First-principles data

Formula, Symmetry, System, Method, Remark, Result
Au5AgZn4, P4/mmm, "(110) surface, 4.3 Å film", HSE06, doubtful: it includes the strain energy of another functional's geometry, surface energy 0.80 J/m²
(010) Ca2Pd2Bi surface, "C2/c, No. 15", 11.3 Å thick layer, r2SCAN+SOC, -, density of states within about 0.2 eV of the Fermi level 0.404 states/eV per atom
double perovskite LiLa2MoO6, -, -, r2SCAN+rVV10, doubtful: the cell may not be fully relaxed, calculated widest gap near the Fermi level 2.322 eV; calculated gap between filled and empty levels 0.307 eV
BaPdSb2, "P21/m, No. 11", "neutral barium monovacancy (V(Ba)), simulation box of 32 atoms", r2SCAN+SOC, -, density of states within about 0.4 eV of the Fermi level 0.393 states/eV per atom
(10-10) LaPd2Ga surface, "R-3m, No. 166", 7.6 Å thick layer, r2SCAN+SOC, -, work function 3.22 eV
Ca2LaAl9, "R-3m, No. 166", "strontium on the calcium site (Sr(Ca)), substituted fraction x = 1/8", HSE06, -, density of states within about 0.4 eV of the Fermi level 0.366 states/eV per atom
InGaAl2S6, "R3, No. 146", -, r2SCAN, -, formation energy -0.93 eV per atom
ordered Al0.25In0.75N, "Amm2, No. 38", -, PBEsol, -, transverse speed of sound in a polycrystal 3.000 km/s; elastic Debye temperature 408.3 K
ordered Ge1.5Si3.5C, "Cm, No. 8", "neutral germanium monovacancy (V(Ge)) (next to 4 Si), simulation box of 36 atoms", r2SCAN, -, mean outward shift of the defect site's first shell of neighbours -0.359 Å; largest shift of a host atom 0.597 Å
Mo2CSi, "P-6m2, No. 187", -, r2SCAN, -, density of states within about 0.4 eV of the Fermi level 0.462 states/eV per atom
GaAl5P5As, "Pm, No. 6", "tellurium on the phosphorus site (Te(P)) (site 1 of 5), substituted fraction x = 1/10", MACE-MPA-0 (machine-learned potential), -, substitution energy 0.93 eV
(11-20) ordered ZnS0.75Te0.25 surface, "R3m, No. 160", 9.8 Å thick layer, r2SCAN, -, ionization energy 5.53 eV